monoclinic Bi4Te3SSe2 in Pm, #6 by HSE06@PBE → calculated lowest direct band-gap energy E_dir 1.023 eV
trigonal GaIn2N3 in P-3m1, #164, on the lattice of AlIn2N3 by PBE0@PBE → calculated lowest direct band-gap energy E_dir 2.242 eV
tetragonal Sr2HfZrO6 in P4/mbm, #127, +1.2% biaxial strain in the (001) plane by HSE06@PBE → calculated lowest direct band-gap energy E_dir 5.621 eV
wurtzite AlAs in P63mc, #186, +3% biaxial strain in the (0001) plane, other dimensions held by GW (G₀W₀@PBE) → calculated lowest direct band-gap energy E_dir 1.896 eV; vs measured: unstrained AlAs (F-43m): smallest direct gap = 3.0 eV (approximate)